Computed values

We ran transition-state theory on optB88-vdW//r2SCAN+rVV10 (no better than guessing on published processes) on the initial uptake of MoF6 with no inhibitor on bare NiSi(010), in the setting Pnma, whose b is the shortest axis versus amorphous Si3N4 with 4.3 NH2 and 4.3 NH per nm² (p_precursor = 10 Pa) (remark: r2SCAN+rVV10 missed its lab check on sticking probabilities; first steps on ideal surfaces, not a film's selectivity; one patch of a glass that a learned potential made; the slab has a lower form; this approach missed its lab check on selectivity; uptake on NiSi(010) may be too high) and found that its log10 of the uptake rate ratio, NiSi(010) versus Si3N4, 250 °C is 0.5 and its log10 of the uptake rate ratio, NiSi(010) versus Si3N4, 400 °C is 1.8.